- K2GeF6 (P-3m1): DFT-r2SCAN EFG Vzz (K) 0.37 ×10²¹ V/m², potassium electric field gradient (EFG) asymmetry parameter 0.00, unsigned quadrupole coupling constant (QCC) of K 0.541 MHz, highest pure quadrupole resonance frequency of potassium 0.270 MHz, EFG Vzz (Ge) 0.96 ×10²¹ V/m², germanium electric field gradient (EFG) asymmetry parameter 0.00